We ran ωB97M-V//ωB97X-D3(BJ) on the gas-phase dissociation ScCl3(py)⁺ → ScCl2(py)⁺ + Cl (py: pyridine) (remark: not checked against measurements) and found that its dissociation energy at 0 K is 1.26 eV.